Crystal	Space group	Case	measured	Method	Remark	Formation energy from the elements [eV per atom]
Ca8Pd5AuZn2	Fmm2	Fmm2 order with 50% unlike pairs	-	PBEsol	-	-0.56
PtTi7	Fm-3m	-	-	r²SCAN	-	-0.17
Pt2FeCo	Imm2	-	-	LDA	-	0.02
Mg3MoN3	Cmcm	-	-	WC	doubtful: it includes the strain energy of another functional's geometry	-0.69
YMn2C2	I4/mmm	spins ferromagnetic	-	PBEsol	-	-0.31
LuNiC2	P4/nmm	-	-	r2SCAN+rVV10	-	-0.42
TiNbBi	P4/nmm	-	-	PBEsol	-	-0.06
Cd3Hg2Se2Te3	Cm	-	-	MACE-MPA-0 (machine-learned potential)	-	-0.40
Pt3CuSn6	R-3m	-	-	vdW-DF-C09	doubtful: it includes the strain energy of another functional's geometry	-0.33
Ge9Si	I-4	-	-	AM05	-	0.01
HfV2WO10	P4	-	-	r²SCAN	-	-2.72
Nb3S2	I4/mmm	-	-	optB88-vdW	-	-0.88
CsCdTlP2	C2/m	-	-	r2SCAN+D3(BJ)	doubtful: it includes the strain energy of another functional's geometry	-0.21
Ruddlesden–Popper Li2SrNb2O7	I4/mmm	-	-	WC	-	-2.85
Nb2SiSe2	R-3m	-	-	r2SCAN+D3(BJ)	-	-0.68
Ge3Ga2Se3Te3	R3m	-	-	rev-vdW-DF2	-	-0.24
MgAu2SnS4	I-42m	-	-	PET-OMAD-S (machine-learned potential)	-	-0.40
CoPt6In	P4/mmm	-	-	r²SCAN	not the ground state	-0.27
ZnCd3SeTe3	Amm2	-	-	HSE06	-	-0.63
Pb3STe2	P3m1	-	-	r²SCAN	doubtful: it includes the strain energy of another functional's geometry	-0.39
Ta4V5	I4/mmm	-	-	r²SCAN	-	0.04
NiCuAl4	C2/m	-	-	LDA	-	-0.22
wurtzite ZnS	-	-	ZnS (phase not stated): formation enthalpy = -205.98 kJ/mol (298.15 K)	HSE06	-	-0.97
Co5AgCu	I4mm	-	-	r²SCAN	doubtful: it includes the strain energy of another functional's geometry	0.19
Zr3GeN	Cmcm	-	-	LDA	doubtful: it includes the strain energy of another functional's geometry	-1.40
MgPb3S3Se	R3m	-	-	rMS-RPBEl	doubtful: it includes the strain energy of another functional's geometry	-0.62
GeAl2S4	C2/m	-	-	PBEsol	-	-0.84
W2RuPt	P4/mmm	-	-	SCAN	-	-0.25
Sn3Cl4Br2	P-3m1	-	-	r2SCAN+rVV10	-	-1.07
CuIrBr6	C2/m	-	-	r2SCAN+D3(BJ)	doubtful: it includes the strain energy of another functional's geometry	-0.50
Ca2Ni2Al	Immm	-	-	LDA	doubtful: it includes the strain energy of another functional's geometry	-0.31
Ta2CrOs	P4/mmm	-	-	PBEsol	-	-0.26